First-principles data

[optB88-vdW//rev-vdW-DF2] surface reaction CCC_ads → C2_ads + C_ads over Ru(10-11) (remark: the same calculation in rev-vdW-DF2 missed its lab check): activation energy from the adsorbed reactant = 0.87 eV
[r2SCAN+rVV10//rev-vdW-DF2] the reaction HCOOH* → HCOO* + H* on Mo(110) precovered with 5.3 Br per nm², 1.12 nm² cell (remark: the same calculation in rev-vdW-DF2 missed its lab check on clean surfaces' barriers; the layer rearranges into a higher form than its reference, and a lower one may exist): activation energy from the adsorbed reactant = 0.59 eV, activation barrier for the back reaction starting from separately adsorbed products = 1.71 eV, transition-state energy relative to that on the clean surface, both referenced to the gas phase = 0.62 eV